Computed values

- diamond cubic Si (space group Fd-3m), Te on Si's site next to a vacancy of Si, charge +1, spin 1/2, about Cs symmetry, nucleus: Si with 3 Si at 2.34 Å, with the most spin: DFT-HSE06 (remark: the isotropic part lacks core polarization) ²⁹Si HFC A_xx (principal value of smallest magnitude) -230 MHz, ²⁹Si A-tensor principal component of second-largest magnitude -230 MHz, largest-magnitude principal value of the ²⁹Si hyperfine tensor -401 MHz